First-principles data

amorphous Si2N2O with surface densities of 1.7 NH2, 3.4 OH and 3.4 NH per nm², O atom (in HO2; bonded to H and O; accepting an H bond from O, donating an H bond to N) of the adsorbed product of the step NH2* + H2O2 → OOH* + NH3, coverage 0.85 per nm²
functional: PBEsol ΔSCF on r²SCAN+rVV10 geometries
remark: not checked against measurements; one small patch, and a learned potential made the glass; the surface is metastable, as it has a lower form; the product may have lower forms; less sure, as electrons probably drifted into a level that the hole pulls down
O 1s binding energy shift relative to the O atom bonded to H and O in gas-phase H2O2: -2.39 eV

nitrided Si(001)/SiO2 stack, added O atom (bonded to 1 H at 0.96 Å and 1 Si at 1.61 Å with an angle of 123°; 5.0 Å into the amorphous SiO2 from the interface) at a Si dangling bond (backed by three O) with added OH (charge 0; 5.4 Å into the amorphous SiO2 from the interface) in a stack
functional: HSE06 ΔSCF
remark: atoms' shifts narrowly missed their lab check; one small model of the interface
O 1s CLS vs. mean BE inside defect-free a-SiO2: -0.12 eV

amorphous Ga-Zn oxide (Ga:Zn = 2:1), O atom (neighbours Ga at 1.81 Å (which has 4 O), Zn at 1.93 Å (4 O), Zn at 1.95 Å (4 O)), defect-free, quenched sample 7
functional: r²SCAN ΔSCF
remark: not checked against measurements; a learned potential made the glass
ΔEB(O 1s) with respect to the pristine-film O average: -0.93 eV

TaN(001)/monoclinic HfO2(001)/TaN(001), O atom (bonded to 2 Hf at 2.00 to 2.20 Å and 1 Ta at 2.02 Å; 3.7 Å from the defect's centre; 1.8 Å into the monoclinic HfO2(001) from the electrode's outer plane) at Al on Hf's site (3.2 Å into the monoclinic HfO2(001) from the electrode's outer plane) in a stack
functional: PBEsol ΔSCF on r²SCAN geometries
remark: atoms' shifts narrowly missed their lab check; one small model of the interface; the stack has a lower, rebuilt form; includes a wider rearrangement of the stack; atoms move off their sites
ΔEB(O 1s) relative to the same atom in the defect-free system: -0.35 eV
O 1s chemical shift due to initial-state effects, relative to the same atom in the defect-free system: -0.40 eV
core-hole screening contribution to the O 1s shift with respect to the same atom in the absence of the defect: 0.05 eV

Hf0.5Zr0.5O2-on-SiO2 dielectric stack on the (001) surface of silicon, O atom (bonded to 1 H at 0.97 Å, 1 Si at 1.70 Å and 1 Zr at 2.22 Å; bonded to the added H; 2.3 Å into the amorphous SiO2 from the SiO2/Hf0.5Zr0.5O2 interface nearest the channel's lower face) at interstitial H (charge +1; 2.8 Å into the amorphous SiO2 from the SiO2/Hf0.5Zr0.5O2 interface nearest the channel's lower face) in a stack
functional: PBEsol ΔSCF on HSE06 geometries
remark: atoms' shifts narrowly missed their lab check; one small model of the interface; a final state kept from drawing electrons into an empty level
ΔEB(O 1s) relative to the average inside the defect-free amorphous SiO2 on the upper channel surface: 1.29 eV
initial-state effect on the O 1s core-level shift relative to the mean O 1s line of pristine amorphous SiO2 on the channel's upper face: 1.34 eV
O 1s shift, final-state (screening) part, relative to the mean line inside the defect-free amorphous SiO2 on the upper face of the channel: -0.05 eV

Al2O3 on In3GaZn2O8 (both amorphous), O atom (bonded to 2 Al at 1.71 to 1.75 Å and 1 In at 2.16 Å; 2.9 Å from the defect's centre; 0.9 Å into the amorphous In3GaZn2O8 from the interface) at an O vacancy (charge +2; 1.2 Å into the amorphous Al2O3 from the interface) in a stack
functional: PBEsol ΔSCF on HSE06 geometries
remark: atoms' shifts narrowly missed their lab check; one small model of the interface; includes a wider rearrangement of the stack
ΔEB(O 1s) relative to the same atom in the defect-free system: 0.63 eV
O 1s chemical shift due to initial-state effects, relative to the same atom in the defect-free system: 0.66 eV
core-hole screening contribution to the O 1s shift with respect to the same atom in the absence of the defect: -0.03 eV

amorphous HfO2 on amorphous InGa3Zn2O8, O atom (bonded to 1 Zn at 2.08 Å, 1 Hf at 2.15 Å and 1 In at 2.20 Å; 4.5 Å from the defect's centre; 1.9 Å into the amorphous InGa3Zn2O8 from the interface) at an O vacancy (charge +2; 2.0 Å into the amorphous HfO2 from the interface) in a stack
functional: HSE06 ΔSCF
remark: atoms' shifts narrowly missed their lab check; one small model of the interface
ΔEB(O 1s) relative to the same atom in the defect-free system: 0.62 eV

a-InZnO (In:Zn = 5:1), O atom (neighbours In at 2.06 Å (which has 5 O), Zn at 2.07 Å (4 O), In at 2.22 Å (6 O), In at 2.26 Å (5 O); 2.63 Å from the defect) at interstitial H (charge -1; as H on metal; nearest metals In at 1.8 Å, In at 2.3 Å, In at 2.5 Å, In at 3.1 Å and In at 3.1 Å)
functional: r²SCAN ΔSCF
remark: not checked against measurements; a learned potential made the glass; usually not the lowest form at this charge; includes a lasting rearrangement of the glass; without the cell's charged background, about 0.2 eV higher per unit of positive charge
ΔEB(O 1s) with respect to the pristine-film O average: -0.12 eV

(0001)-oriented hexagonal La2O3 with a hydroxylated surface carrying 10.0 OH sites per nm², surface O atom (bonded to 2 La, and to Al of the adsorbate; 0.1 Å below the adsorbate-free surface's top heavy atom; one of 2 alike) beside the adsorbed product of the step O-H* + O-AlMeCl* → (O)2AlCl* + CH4 (earlier: AlMe2Cl monomer binds at O-H and loses Me as CH4), coverage 0.83 per nm²
functional: HSE06 ΔSCF on r²SCAN+rVV10 geometries
remark: its lab check passed, but had no case like this; one of several forms of this termination; the surface is metastable, as it has a lower form; the substrate's O line converged slowly; the product may have lower forms; a little less sure, as it converged slowly
O 1s relative binding energy (substrate line set to zero): 0.43 eV

bixbyite (Ia-3) In2O3 with a hydroxylated (111) face carrying bridging OH at an areal density of 3.4 nm⁻², O atom (in CHO2; bonded to C, and to In of the surface; one of 2 alike) of the adsorbed product of the step OH* + HCOOH → O2CH* + H2O, coverage 0.56 per nm²
functional: r²SCAN ΔSCF on r²SCAN+rVV10 geometries
remark: not checked against measurements; the product may have lower forms
O 1s binding energy shift relative to O bonded to C in gas-phase HCOOH: -2.48 eV
initial-state contribution to the O 1s core-level shift relative to O bonded to C in gas-phase HCOOH: -0.45 eV
O 1s BE shift due to final-state effects, referenced to O bound to C in HCOOH vapor: -2.03 eV

a-InZnO (In:Zn = 1:2), O atom (neighbours Zn at 1.94 Å (which has 4 O), Zn at 2.03 Å (5 O), In at 2.11 Å (5 O), Zn at 2.11 Å (3 O); 2.76 Å from the defect) at interstitial H (charge -1; as H on metal; nearest metals Zn at 1.6 Å, Zn at 1.9 Å, In at 2.2 Å, Zn at 3.0 Å and In at 3.4 Å)
functional: r²SCAN ΔSCF
remark: not checked against measurements; a learned potential made the glass; usually not the lowest form at this charge; without the cell's charged background, about 0.2 eV higher per unit of positive charge
ΔEB(O 1s) with respect to the pristine-film O average: 0.13 eV

SiO2 on Si0.5Ge0.5(001) biaxially strained to the Si lattice constant, O atom (bonded to 2 Si at 1.64 to 1.65 Å with an angle of 134°; 2.5 Å from the defect's centre; 2.1 Å into the amorphous SiO2 from the interface) at an O vacancy (charge 0; 0.7 Å into the amorphous SiO2 from the interface) in a stack
functional: PBEsol ΔSCF on HSE06 geometries
remark: atoms' shifts narrowly missed their lab check; one small model of the interface; the alloy is an ordered stand-in
O 1s CLS vs. mean BE inside defect-free a-SiO2: -0.57 eV
initial-state component of the O 1s binding-energy shift, referenced to the average peak position inside the pristine a-SiO2: 0.13 eV
final-state contribution to the O 1s core-level shift relative to the mean line inside defect-free amorphous SiO2: -0.70 eV